First-principles data

ordered CaMg1.5Zn0.5 (space group R-3m, no. 166), In_Zn defect, substitution level 1/4 by hybrid DFT (HSE06) => near-Fermi-level density of states (DOS, window half-width ≈ 0.4 eV) 0.523 states/eV per atom
Co8Ge (space group I4/mmm, no. 139), V_Co (q = 0) defect (next to 10 Co and 2 Ge), 27-atom simulation cell by DFT (r2SCAN) => near-Fermi-level density of states (DOS, window half-width ≈ 0.4 eV) 0.756 states/eV per atom, spin polarization around the Fermi energy -61.57 %, M_tot per cell 40.93 Bohr magnetons, largest on-site spin moment 1.935 Bohr magnetons
LaPtAs (space group P63/mmc), Al substituting for Pt, 1 in 8 by DFT-PBEsol => near-Fermi-level density of states (DOS, window half-width ≈ 0.4 eV) 0.514 states/eV per atom
CaCuSb (space group P63/mmc), Bi substituting for Ca, 1 in 8 by DFT (LDA) => near-Fermi-level density of states (DOS, window half-width ≈ 0.4 eV) 0.250 states/eV per atom
Ti3B4 (space group Immm, no. 71), Fe_Ti defect (12-fold site), 16.7% Fe-doped by hybrid DFT (HSE06) => near-Fermi-level density of states (DOS, window half-width ≈ 0.4 eV) 0.260 states/eV per atom, spin polarization around the Fermi energy 1.26 %, M_tot per cell 3.571 Bohr magnetons, largest on-site spin moment 3.362 Bohr magnetons
Hf2SnSe4Te2 (space group P3m1, no. 156), La_Hf defect (next to 6 Se), substitution level 1/8 by HSE06+D3(BJ) => near-Fermi-level density of states (DOS, window half-width ≈ 0.4 eV) 0.150 states/eV per atom
ordered LaNi2Ge0.5Si1.5 (space group P-4m2, no. 115), V_Ni (q = 0) defect (site 1 of 3), 30-atom simulation cell by r2SCAN+rVV10 => near-Fermi-level density of states (DOS, window half-width ≈ 0.4 eV) 0.565 states/eV per atom
Ca2ZnGa4Al3 (space group P-4m2, no. 115), Ga_i (q = 0) defect, 30-atom simulation cell by DFT (r2SCAN) => near-Fermi-level density of states (DOS, window half-width ≈ 0.4 eV) 0.243 states/eV per atom
IrPdNi2Si2 (space group P4mm, no. 99), Pd_Si (q = 0) defect (next to 1 Ir, 4 Ni and 4 Pd), 24-atom simulation cell by DFT-PBEsol => near-Fermi-level density of states (DOS, window half-width ≈ 0.4 eV) 0.668 states/eV per atom
YTaN2 (space group R-3m, no. 166), La_Y defect, substitution level 1/7 by DFT-PBEsol => near-Fermi-level density of states (DOS, window half-width ≈ 0.4 eV) 0.334 states/eV per atom
Ni4AlGe (space group Pmc2_1, no. 26), In_Al defect, substitution level 1/4 by rev-vdW-DF2 => near-Fermi-level density of states (DOS, window half-width ≈ 0.4 eV) 0.540 states/eV per atom
Ta5WAl2C4 (space group P-3m1, no. 164), Ta_i (q = 0) defect, 48-atom simulation cell by N12 (remark: doubtful: the cells may differ in a second way, such as a distortion that only some of them made, so their differences needn't come from the stated change) => near-Fermi-level density of states (DOS, window half-width ≈ 0.4 eV) 0.334 states/eV per atom
W2TiMoS8 (space group Pmm2, no. 25), H_i (q = 0) defect, 24-atom simulation cell by r2SCAN-L => near-Fermi-level density of states (DOS, window half-width ≈ 0.4 eV) 0.198 states/eV per atom
LaYGaAl (space group F-43m), Ge substituting for Al, 1 in 16 by hybrid DFT (HSE06) => near-Fermi-level density of states (DOS, window half-width ≈ 0.4 eV) 0.339 states/eV per atom
Mn3TeO8 (space group C2/m, no. 12) by BEEF-vdW (remark: not the ground state) => near-Fermi-level density of states (DOS, window half-width ≈ 0.4 eV) 0.233 states/eV per atom, spin polarization around the Fermi energy 60.51 %, largest on-site spin moment 3.495 Bohr magnetons
ordered CuGa0.5Al1.5 (space group P-4m2, no. 115), V_Al (q = 0) defect (site 2 of 3), 48-atom simulation cell by SOGGA => near-Fermi-level density of states (DOS, window half-width ≈ 0.4 eV) 0.337 states/eV per atom
ZnCuS2 (space group P-4m2, no. 115) by PBEsol+D3(BJ) (remark: doubtful: the average over energy may be far from the value at the Fermi level itself, and can even change the other way) => near-Fermi-level density of states (DOS, window half-width ≈ 0.4 eV) 0.553 states/eV per atom
Nb2Ge (space group I4/mcm), Zr substituting for Nb, 1 in 16 by HSEsol => near-Fermi-level density of states (DOS, window half-width ≈ 0.4 eV) 0.517 states/eV per atom
Ti3Cu3S8 (space group R-3m, no. 166), V_Cu (q = 0) defect (4-fold site), 28-atom simulation cell by DFT (r2SCAN) => near-Fermi-level density of states (DOS, window half-width ≈ 0.4 eV) 0.361 states/eV per atom
Ru2Co3NiAl6 (space group Pmmm, no. 47), Ni_Ru (q = 0) defect, 24-atom simulation cell by DFT (r2SCAN) => near-Fermi-level density of states (DOS, window half-width ≈ 0.4 eV) 0.385 states/eV per atom
YIrAsO (space group P4/nmm, no. 129) by DFT-PBEsol => near-Fermi-level density of states (DOS, window half-width ≈ 0.4 eV) 0.301 states/eV per atom
rock-salt GaTe, Zn_Ga defect, substitution level 1/27 by vdW-DF3-opt2 (remark: doubtful) => near-Fermi-level density of states (DOS, window half-width ≈ 0.4 eV) 0.443 states/eV per atom
β-Nb2C, La_Nb defect, 16.7% La-doped by DFT (r2SCAN) => near-Fermi-level density of states (DOS, window half-width ≈ 0.4 eV) 0.595 states/eV per atom
CaAg2In2 (space group Fmmm, no. 69), Mg_In defect (5-fold site), substitution level 1/12 by SG4 => near-Fermi-level density of states (DOS, window half-width ≈ 0.4 eV) 0.450 states/eV per atom
LaY2Ga6 (space group R-3m, no. 166) by BEEF-vdW => near-Fermi-level density of states (DOS, window half-width ≈ 0.4 eV) 0.494 states/eV per atom, mixing energy relative to LaGa2 and YGa2 in the P6/mmm structure 10.56 meV/atom
In2Se (space group P2_1/m, no. 11) by hybrid DFT (HSE06) => near-Fermi-level density of states (DOS, window half-width ≈ 0.4 eV) 0.212 states/eV per atom
L12 TiRh3, As_Ti defect, substitution level 1/8 by DFT (r2SCAN) => near-Fermi-level density of states (DOS, window half-width ≈ 0.4 eV) 0.787 states/eV per atom
TiCo3 (space group C2/m, no. 12), Ta_Ti defect (site 1 of 2), substitution level 1/9 by vdW-DF2 => near-Fermi-level density of states (DOS, window half-width ≈ 0.4 eV) 1.504 states/eV per atom, M_tot per cell 0.005 Bohr magnetons, largest on-site spin moment 0.015 Bohr magnetons
Ca3Cu4Si2 (space group C2/m, no. 12), Si_Cu (q = 0) defect (next to 2 Cu and 1 Si), 27-atom simulation cell by r2SCAN+rVV10 => near-Fermi-level density of states (DOS, window half-width ≈ 0.4 eV) 0.397 states/eV per atom
Fe3Al (space group Fm-3m) by DFT-PBEsol => near-Fermi-level density of states (DOS, window half-width ≈ 0.4 eV) 1.047 states/eV per atom, spin polarization around the Fermi energy -18.41 %, largest on-site spin moment 2.351 Bohr magnetons [experiment: ordered moment = 2.14 μB (ordered bcc, for Fe, Fe site with eight Fe neighbours)]
ordered FeCoPd2As1.5P0.5 (space group Fmm2, no. 42) by AM05 => near-Fermi-level density of states (DOS, window half-width ≈ 0.4 eV) 0.830 states/eV per atom
YRh4Ge2 (space group P4_2/mnm, no. 136), Pt_Rh defect, substitution level 1/16 by DFT-PBEsol => near-Fermi-level density of states (DOS, window half-width ≈ 0.4 eV) 0.656 states/eV per atom